First-principles data

Compound	Case	Method	Remark	Eth (thermochemical, 0 K) [eV]
dissociation of an isolated CoCl(CO)3 molecule into Co(CO)3 and Cl⁻ upon capture of a free electron	-	B2GP-PLYP-D3(BJ)//ωB97X-D3(BJ)	not checked against measurements; a ground state's spin is unsure; spin-contaminated	0.23
electron-impact fragmentation of SnH2(NH2)2 gas into the cation SnH(NH2)2⁺ and the atomic anion H⁻	-	B2GP-PLYP-D3(BJ)//ωB97X-D3(BJ)	not checked against measurements	9.05
MoCl4⁻ formation through loss of neutral NH2 in DEA to gaseous MoCl4(NH2)	-	PBE0-D3(BJ)//ωB97X-D3(BJ)	not checked against measurements	-0.58
the gas-phase dissociative electron attachment e⁻ + TeOBr2 → TeOBr⁻ + Br	-	B2GP-PLYP-D3(BJ)//ωB97X-D3(BJ)	not checked against measurements; a ground state's spin is unsure	-0.18
gas-phase dissociative ionization e⁻ + MoCl4(PMe3) → MoCl3(PMe3)⁺ + Cl + 2 e⁻	-	PBE0-D3(BJ)//ωB97X-D3(BJ)	not checked against measurements	9.87
gas-phase ion-pair formation e⁻ + GaH2(OMe) → GaH(OMe)⁺ + H⁻ + e⁻	-	PBE0-D3(BJ)//ωB97X-D3(BJ)	not checked against measurements	9.76
electron-impact fragmentation of SiCl3I gas into the cation SiCl2I⁺ and the atomic anion Cl⁻	-	CCSD(T)//ωB97X-D3(BJ)	not checked against measurements	8.58
electron-attachment-induced fragmentation of vapor-phase AsOBr3 into AsBr3⁻ and neutral O	-	PBE0-D3(BJ)//ωB97X-D3(BJ)	not checked against measurements	0.88
dissociation of an isolated BOF molecule into BO and F⁻ upon capture of a free electron	-	ωB97M-V//ωB97X-D3(BJ)	not checked against measurements	3.65
gas-phase dissociative electron attachment e⁻ + Ru(allyl)I(CO)2 → Ru(allyl)(CO)2 + I⁻	-	ωB97M-V//ωB97X-D3(BJ)	not checked against measurements	-0.88
the gas-phase dissociative electron attachment e⁻ + Ge(allyl)Cl3 → GeCl3⁻ + allyl	-	r²SCAN-D4//ωB97X-D3(BJ)	not checked against measurements	-1.39
gas-phase dissociative ionization e⁻ + SiCpMe2 → SiCpMe⁺ + CH3 + 2 e⁻	-	CCSD(T)//ωB97X-D3(BJ)	not checked against measurements	9.35
the gas-phase dissociative electron attachment e⁻ + BH2(OMe) → BH2⁻ + OCH3	-	r²SCAN-D4//ωB97X-D3(BJ)	not checked against measurements; a ground state's spin is unsure	5.19
gas-phase EI fragmentation pathway WO2Cl + e⁻ → WOCl + O⁺ + 2e⁻	-	CCSD(T)//ωB97X-D3(BJ)	not checked against measurements; a large triples correction	20.62
the gas-phase dissociative ionization e⁻ + AsH2Me → AsH2 + CH3⁺ + 2 e⁻	-	PBE0-D3(BJ)//ωB97X-D3(BJ)	not checked against measurements	12.61
gas-phase dissociative ionization e⁻ + MoCp(NH2)2 → MoCp(NH2)⁺ + NH2 + 2 e⁻	-	PBE0-D3(BJ)//ωB97X-D3(BJ)	not checked against measurements; a ground state's spin is unsure	9.04
dissociation of an isolated MoCl(CO)3 molecule into Mo(CO)3 and Cl⁻ upon capture of a free electron	-	B2GP-PLYP-D3(BJ)//ωB97X-D3(BJ)	not checked against measurements	0.01
the gas-phase dissociative electron attachment e⁻ + GaHCl → GaCl⁻ + H	-	CCSD(T)//ωB97X-D3(BJ)	not checked against measurements	0.74
gas-phase dissociative electron attachment e⁻ + SiMe2(OSiMe3)2 → SiMe2(OSiMe3) + OSiMe3⁻	parent molecule: octamethyltrisiloxane	B2GP-PLYP-D3(BJ)//ωB97X-D3(BJ)	not checked against measurements	3.15
the gas-phase dissociative ionization e⁻ + SiCl2(NMe2) → SiCl2 + NMe2⁺ + 2 e⁻	-	CCSD(T)//ωB97X-D3(BJ)	not checked against measurements; a ground state's spin is unsure; the ion is taken intact, though it has a lower isomer	11.23
gas-phase dissociative ionization e⁻ + PGMEA → CH3CHOC(O)CH3 + CH2OMe⁺ + 2 e⁻	parent molecule: 1-methoxy-2-propyl acetate	B2GP-PLYP-D3(BJ)//ωB97X-D3(BJ)	this method's mean absolute error is over its lab check's limit	10.44
the gas-phase dissociative electron attachment e⁻ + InMeF(dmp) → InF(dmp)⁻ + CH3	dmp: 3-dimethylaminopropyl	ωB97M-V//ωB97X-D3(BJ)	not checked against measurements	1.33
the gas-phase ion-pair formation e⁻ + SnMeBr3 → SnBr3⁻ + CH3⁺ + e⁻	-	PBE0-D3(BJ)//ωB97X-D3(BJ)	not checked against measurements	8.74
gas-phase dissociative ionization e⁻ + BF3(SMe2) → BF2(SMe2)⁺ + F + 2 e⁻	-	ωB97M-V//ωB97X-D3(BJ)	not checked against measurements	12.39
the gas-phase dissociative electron attachment e⁻ + GaH2 → GaH⁻ + H	-	ωB97M-V//ωB97X-D3(BJ)	not checked against measurements	1.57
the gas-phase ion-pair formation e⁻ + ScOF → ScF⁺ + O⁻ + e⁻	-	PBE0-D3(BJ)//ωB97X-D3(BJ)	not checked against measurements	11.69
the gas-phase dissociative ionization e⁻ + V(O)H2 → V(O)H⁺ + H + 2 e⁻	-	ωB97M-V//ωB97X-D3(BJ)	not checked against measurements	10.60
the gas-phase dissociative electron attachment e⁻ + IrCp(CO)(NCMe) → IrCp(CO)⁻ + MeCN	NCMe: acetonitrile	B2GP-PLYP-D3(BJ)//ωB97X-D3(BJ)	not checked against measurements	0.11
dissociative (e,2e) ionization of gas-phase MnH(CO)5 to CO⁺ and neutral MnH(CO)4	-	ωB97M-V//ωB97X-D3(BJ)	not checked against measurements	15.92
gas-phase dissociative ionization e⁻ + SiMe2(iPr) → SiMe(iPr)⁺ + CH3 + 2 e⁻	-	CCSD(T)//ωB97X-D3(BJ)	not checked against measurements	10.29
electron-attachment-induced fragmentation of vapor-phase Si(SiH3)Cl2 into Si(SiH3)Cl⁻ and neutral Cl	-	CCSD(T)//ωB97X-D3(BJ)	not checked against measurements	1.85
gas-phase dissociative electron attachment e⁻ + HfCl2(OiPr) → HfCl(OiPr)⁻ + Cl	-	r²SCAN-D4//ωB97X-D3(BJ)	not checked against measurements	4.67